Simulation summary

| Formula | Space group | System | Functional | Remark | Energy of formation [eV] |
|---|---|---|---|---|---|
| CNTi6 | P-31c | neutral missing Ti atom (V_Ti), 48-atom cell, from the pure elements | PET-OMat-S (machine-learned potential) | - | 3.45 |
| CrMnNb2 | P4/mmm | neutral missing Cr atom (V_Cr), 32-atom cell, from the pure elements | BEEF-vdW | doubtful: it includes the strain energy of another functional's geometry | 1.64 |
| AsHfSbZr | P6_3mc | neutral missing Sb atom (V_Sb), 32-atom cell, from the pure elements | optB86b-vdW | doubtful: it includes the strain energy of another functional's geometry | 3.83 |
| Au4In2Pd | Cmmm | neutral In antisite on the Au site (In_Au) (site 2 of 2), 28-atom cell, from the pure elements | PBEsol | - | 0.20 |